r²SCAN+rVV10 run on C20H13N3S (space group P-1, no. 2) finished: number of electrons in occupied 2p states per C atom = 2.7, barycentre of the filled part of the C 2p band referenced to the valence band edge E_v = -5.18 eV, number of electrons in occupied 1s states per H atom = 0.7, barycentre of the filled part of the H 1s band referenced to the valence band edge E_v = -6.27 eV, number of electrons in occupied 2p states per N atom = 3.2, barycentre of the filled part of the N 2p band referenced to the valence band edge E_v = -4.59 eV
r2SCAN run on half-Heusler MnPtSn finished: number of electrons in occupied 3d states per Mn atom = 5.5, centroid of the occupied Mn 3d PDOS (E_F = 0) = -2.99 eV, number of electrons in occupied 5d states per Pt atom = 9.1, centroid of the occupied Pt 5d PDOS (E_F = 0) = -3.71 eV, number of electrons in occupied 5s states per Sn atom = 1.5, centroid of the occupied Sn 5s PDOS (E_F = 0) = -7.63 eV
r2SCAN run on Rb2KIrO6 (space group Fm-3m, no. 225) finished: number of electrons in occupied 4p states per Rb atom = 6.0, barycentre of the filled part of the Rb 4p band referenced to the valence band edge E_v = -9.11 eV, number of electrons in occupied 3p states per K atom = 5.9, barycentre of the filled part of the K 3p band referenced to the valence band edge E_v = -11.08 eV, number of electrons in occupied 5d states per Ir atom = 5.4, barycentre of the filled part of the Ir 5d band referenced to the valence band edge E_v = -6.18 eV
r2SCAN run on La2CuAuAl6 (space group P4mm, no. 99) finished: number of electrons in occupied 5d states per Au atom = 9.5, centroid of the occupied Au 5d PDOS (E_F = 0) = -5.72 eV, number of electrons in occupied 3p states per Al atom = 2.2, centroid of the occupied Al 3p PDOS (E_F = 0) = -3.01 eV
r2SCAN run on Rh3Bi2S2 (space group R-3m, no. 166) finished: number of electrons in occupied 3p states per S atom = 4.4, centroid of the occupied S 3p PDOS (E_F = 0) = -4.56 eV
r2SCAN run on Sc3ZrRh4 (space group R-3m, no. 166) finished: number of electrons in occupied 3d states per Sc atom = 1.8, centroid of the occupied Sc 3d PDOS (E_F = 0) = -2.86 eV, number of electrons in occupied 4d states per Zr atom = 2.9, centroid of the occupied Zr 4d PDOS (E_F = 0) = -3.24 eV, number of electrons in occupied 4d states per Rh atom = 8.4, centroid of the occupied Rh 4d PDOS (E_F = 0) = -3.15 eV
r2SCAN run on Sr3V5S11 (space group C2/c, no. 15) finished: number of electrons in occupied 3d states per V atom = 3.7, barycentre of the filled part of the V 3d band referenced to the valence band edge E_v = -2.31 eV, number of electrons in occupied 3p states per S atom = 4.8, barycentre of the filled part of the S 3p band referenced to the valence band edge E_v = -3.19 eV
r2SCAN run on Li2Au4AlSn (space group R-3m, no. 166) finished: number of electrons in occupied 5p states per Sn atom = 3.1, centroid of the occupied Sn 5p PDOS (E_F = 0) = -3.63 eV
r²SCAN+rVV10 run on Cs5S2I (space group I4/mcm, no. 140) finished: number of electrons in occupied 5p states per Cs atom = 5.9, barycentre of the filled part of the Cs 5p band referenced to the valence band edge E_v = -8.59 eV, number of electrons in occupied 3p states per S atom = 5.4, barycentre of the filled part of the S 3p band referenced to the valence band edge E_v = -0.36 eV, number of electrons in occupied 5p states per I atom = 5.7, barycentre of the filled part of the I 5p band referenced to the valence band edge E_v = -2.70 eV
r2SCAN run on Y2FeRhGa4 (space group Amm2, no. 38) finished: number of electrons in occupied 4d states per Y atom = 2.1, centroid of the occupied Y 4d PDOS (E_F = 0) = -2.41 eV, number of electrons in occupied 3d states per Fe atom = 6.6, centroid of the occupied Fe 3d PDOS (E_F = 0) = -2.71 eV, number of electrons in occupied 4d states per Rh atom = 8.4, centroid of the occupied Rh 4d PDOS (E_F = 0) = -2.46 eV
r2SCAN run on HfFeCoSi2 (space group I-4m2, no. 119) finished: number of electrons in occupied 5d states per Hf atom = 3.1, centroid of the occupied Hf 5d PDOS (E_F = 0) = -3.05 eV, number of electrons in occupied 3d states per Fe atom = 7.1, centroid of the occupied Fe 3d PDOS (E_F = 0) = -1.82 eV, number of electrons in occupied 3d states per Co atom = 8.0, centroid of the occupied Co 3d PDOS (E_F = 0) = -2.18 eV
r2SCAN run on Sr2Pd3GaGe4 (space group P-4m2) finished: number of electrons in occupied 4s states per Ge atom = 1.5, centroid of the occupied Ge 4s PDOS (E_F = 0) = -8.58 eV, number of electrons in occupied 4p states per Ge atom = 3.0, centroid of the occupied Ge 4p PDOS (E_F = 0) = -3.01 eV
r2SCAN run on Ge2ON2 (space group Cmc21, no. 36) finished: number of electrons in occupied 4s states per Ge atom = 0.7, barycentre of the filled part of the Ge 4s band referenced to the valence band edge E_v = -9.48 eV, number of electrons in occupied 4p states per Ge atom = 1.1, barycentre of the filled part of the Ge 4p band referenced to the valence band edge E_v = -4.40 eV, number of electrons in occupied 2p states per O atom = 5.0, barycentre of the filled part of the O 2p band referenced to the valence band edge E_v = -2.79 eV
r2SCAN run on Ac2InCrS6 (space group P21/c) finished: number of electrons in occupied 5s states per In atom = 0.9, barycentre of the filled part of the In 5s band referenced to the valence band edge E_v = -6.41 eV, number of electrons in occupied 5p states per In atom = 1.5, number of electrons in occupied 3d states per Cr atom = 4.7, barycentre of the filled part of the Cr 3d band referenced to the valence band edge E_v = -1.86 eV, number of electrons in occupied 6d states per Ac atom = 1.7
r2SCAN run on YNiB4 (space group Cmmm, no. 65) finished: number of electrons in occupied 4d states per Y atom = 2.0, centroid of the occupied Y 4d PDOS (E_F = 0) = -4.33 eV, number of electrons in occupied 3d states per Ni atom = 8.6, centroid of the occupied Ni 3d PDOS (E_F = 0) = -2.82 eV, number of electrons in occupied 2p states per B atom = 2.5, centroid of the occupied B 2p PDOS (E_F = 0) = -4.63 eV
r2SCAN run on NaCeRhH6 (space group F-43m, no. 216) finished: number of electrons in occupied 5d states per Ce atom = 1.8, centroid of the occupied Ce 5d PDOS (E_F = 0) = -4.73 eV, number of electrons in occupied 4f states per Ce atom = 1.3, centroid of the occupied Ce 4f PDOS (E_F = 0) = -0.72 eV, number of electrons in occupied 4d states per Rh atom = 8.2, centroid of the occupied Rh 4d PDOS (E_F = 0) = -4.65 eV
r²SCAN+rVV10 run on C12H18BaN8O10 (space group C2) finished: number of electrons in occupied 2p states per N atom = 3.2, barycentre of the filled part of the N 2p band referenced to the valence band edge E_v = -6.35 eV, number of electrons in occupied 1s states per H atom = 0.6, barycentre of the filled part of the H 1s band referenced to the valence band edge E_v = -6.78 eV
r2SCAN run on Sr8MgAu2 (space group C2/m, no. 12) finished: number of electrons in occupied 5d states per Au atom = 9.9, centroid of the occupied Au 5d PDOS (E_F = 0) = -4.68 eV
r²SCAN+rVV10 run on hydrogen telluride (H2Te) (space group P21/m, no. 11) finished: number of electrons in occupied 1s states per H atom = 1.0, centroid of the occupied H 1s PDOS (E_F = 0) = -5.97 eV, number of electrons in occupied 5s states per Te atom = 1.9, centroid of the occupied Te 5s PDOS (E_F = 0) = -11.30 eV, number of electrons in occupied 5p states per Te atom = 4.0, centroid of the occupied Te 5p PDOS (E_F = 0) = -2.90 eV
r2SCAN run on YIr2Al5 (space group Immm) finished: number of electrons in occupied 4d states per Y atom = 1.9, centroid of the occupied Y 4d PDOS (E_F = 0) = -2.47 eV, number of electrons in occupied 5d states per Ir atom = 8.3, centroid of the occupied Ir 5d PDOS (E_F = 0) = -3.29 eV, number of electrons in occupied 3p states per Al atom = 2.1, centroid of the occupied Al 3p PDOS (E_F = 0) = -3.82 eV
r2SCAN run on RbV2SbO8 (space group C2/m) finished: number of electrons in occupied 4p states per Rb atom = 6.0, barycentre of the filled part of the Rb 4p band referenced to the valence band edge E_v = -7.82 eV, number of electrons in occupied 3d states per V atom = 2.9, barycentre of the filled part of the V 3d band referenced to the valence band edge E_v = -2.85 eV, number of electrons in occupied 5s states per Sb atom = 0.6, barycentre of the filled part of the Sb 5s band referenced to the valence band edge E_v = -7.89 eV
r2SCAN run on Ca2CuNSe (space group P4/mmm, no. 123) finished: number of electrons in occupied 3d states per Cu atom = 9.6, barycentre of the filled part of the Cu 3d band referenced to the valence band edge E_v = -2.86 eV, number of electrons in occupied 2p states per N atom = 4.8, barycentre of the filled part of the N 2p band referenced to the valence band edge E_v = -3.06 eV, number of electrons in occupied 4p states per Se atom = 5.3, barycentre of the filled part of the Se 4p band referenced to the valence band edge E_v = -3.49 eV
r2SCAN run on AgSO3 (space group P21/c) finished: number of electrons in occupied 4d states per Ag atom = 10, barycentre of the filled part of the Ag 4d band referenced to the valence band edge E_v = -0.96 eV, number of electrons in occupied 3p states per S atom = 1.8, barycentre of the filled part of the S 3p band referenced to the valence band edge E_v = -7.41 eV, number of electrons in occupied 2p states per O atom = 4.8, barycentre of the filled part of the O 2p band referenced to the valence band edge E_v = -3.97 eV
r2SCAN run on clinopyroxene NaInGe2O6 finished: number of electrons in occupied 5s states per In atom = 0.5, barycentre of the filled part of the In 5s band referenced to the valence band edge E_v = -5.09 eV, number of electrons in occupied 5p states per In atom = 0.7, barycentre of the filled part of the In 5p band referenced to the valence band edge E_v = -3.38 eV, number of electrons in occupied 4s states per Ge atom = 0.6, barycentre of the filled part of the Ge 4s band referenced to the valence band edge E_v = -7.18 eV